First-principles data

Au2SnIn (space group Fm-3m) by PBEsol → calculated bandgap energy 0.0 eV